Simulation summary

At the HSE06 hybrid DFT level, Cd replacing In (Cd_In) in In3Ru2Sc3 (space group P-62m) (on 1 of 9 sublattice sites) shows a density of states within about 0.4 eV of the Fermi level of 0.506 states/eV per atom.
At the MACE-MPA-0 (machine-learned potential) level, Zr substituting for Hf in HfTi4N5 (space group I4/mmm) (1 in 5) shows a substitution energy of 0.46 eV.
According to PET-OMat-S+D3(BJ) (machine-learned potential), Hg2MgTe3 (space group Cc) has a lowest optical phonon at the zone centre (negative if imaginary) of 14.25 cm⁻¹.
According to r2SCAN+D3(BJ), a neutral N monovacancy (V_N) (site 5 of 5) in Al3Ga3N5P (space group Pm) (24 atoms per supercell) has a calculated gap between filled and empty levels of 0.000 eV.
At the r2SCAN meta-GGA level, the GaIrYLa(010) surface (space group Amm2) (4.2-Å-thick slab) shows a density of states within about 0.2 eV of the Fermi level of 0.823 states/eV per atom.
At the HSE06 hybrid DFT level, a neutral Cu-on-S antisite in Cs2Cu2SSe (space group Amm2) (36-atom cell, from the pure elements) shows a formation energy of 4.68 eV.
According to DFT-LDA, manganese tetraboride (space group Pnnm) has a magnetic moment of 0.07 μB per atom.
According to r2SCAN+D3(BJ)-ATM, a neutral Ba vacancy (site 2 of 2) in BaO2 (space group Cmce) (24-atom cell, O-rich) has a formation energy of 1.35 eV.
According to DFT (PBEsol), a neutral Ti-on-Sc antisite defect (Ti_Sc) in Pd2TiSc (space group P4/mmm) (32 atoms per supercell) has a density of states within about 0.4 eV of the Fermi level of 1.198 states/eV per atom.
At the PET-MAD-S 1.6 (machine-learned potential) level, Co2V13Ti (space group Cm) (near configuration) (remark: doubtful: the cells may differ in a second way, such as a distortion that only some of them made, so their differences needn't come from the stated change) shows an interaction energy of the pair (negative for attraction) of -0.337 eV.
At the DFT (PBEsol) level, the (100) surface of Ba2HfSe4 (space group I4/mmm) (10.2 Å film) shows an ionization energy of 4.57 eV.
At the HSE06 hybrid DFT level, Ga2Tl2S3Se (space group Pm) shows a volume of 24.5 Å³ per atom.
At the vdW-DF2 level, the CoTiSi(010) surface (space group P21/m) (3.6-Å-thick slab) shows a density of states within about 0.2 eV of the Fermi level of 0.921 states/eV per atom, a spin polarisation near the Fermi level of -5.10 % and a largest spin moment on one atom of 0.369 μB.
According to HSE12, Mg2Ge (space group P-62m) has a calculated band gap of 0.00 eV. Experiment gives Mg2Ge (antifluorite, Fm-3m) a band gap of 0.54 eV (298 K).
According to HSE06+D3, a freestanding sheet of GaRhSe3 (space group P21/m) (thickness of 2 layers) has a calculated band gap of 1.64 eV.
According to DFT (PBEsol), BiAu3Ca4 (space group R-3m) has an elastic constant C33 of 54.68 GPa, an elastic constant C44 of 21.48 GPa, a highest zone-centre vibration of the computed cell of 197.9 cm⁻¹, a Poisson's ratio (Hill average) of 0.319, a longitudinal speed of sound in a polycrystal of 3.019 km/s and a transverse speed of sound in a polycrystal of 1.558 km/s.